vdW-DF2 predicts that trigonal Pt2Mg3 (No. 164) has an electronic DOS in a window of about ±0.2 eV centered on the Fermi energy of 0.378 states/eV per atom, a modulus of rigidity (Hill average) of 31.56 GPa, a polycrystalline Young's modulus (Hill) of 83.02 GPa, an elastic constant C11 of 114.6 GPa, an elastic constant C12 of 54.46 GPa and an elastic constant C13 of 53.52 GPa.
r²SCAN gives monoclinic TiMoPd4 (No. 12) an electronic DOS in a window of about ±0.2 eV centered on the Fermi energy of 0.662 states/eV per atom, a modulus of rigidity (Hill average) of 84.17 GPa, a polycrystalline Young's modulus (Hill) of 222.9 GPa, a Hill-averaged Poisson ratio of 0.324, a longitudinal sound velocity vl (polycrystalline) of 5.525 km s⁻¹ and a S-wave velocity of the polycrystalline material of 2.818 km s⁻¹.
WC predicts that Hg3Ag (Pmm2) (on the lattice of Au3Ag) has an electronic DOS in a window of about ±0.2 eV centered on the Fermi energy of 0.223 states/eV per atom.
GGA-PBEsol gives hexagonal V2SiP2S2 (No. 187) an electronic DOS in a window of about ±0.2 eV centered on the Fermi energy of 0.458 states/eV per atom.
r²SCAN predicts that tetragonal Sr2Pd3Sb4 (No. 115) (with the lattice vectors of Sr2Ni3Sb4) has an electronic DOS in a window of about ±0.2 eV centered on the Fermi energy of 0.331 states/eV per atom.
LDA predicts that tetragonal NbAu (No. 123) has an electronic DOS in a window of about ±0.2 eV centered on the Fermi energy of 0.861 states/eV per atom and an average vF of 5.435 10⁵ m/s.
r²SCAN predicts that trigonal LaMg2Si2 (No. 164) has an electronic DOS in a window of about ±0.2 eV centered on the Fermi energy of 0.566 states/eV per atom, a modulus of rigidity (Hill average) of 29.54 GPa, a polycrystalline Young's modulus (Hill) of 75.99 GPa, an elastic constant C11 of 97.86 GPa, an elastic constant C12 of 42.37 GPa and an elastic constant C13 of 40.78 GPa.
MS2 predicts that La2RuScSe6 (Fm-3m) (at 1 GPa) has an electronic DOS in a window of about ±0.2 eV centered on the Fermi energy of 0.472 states/eV per atom.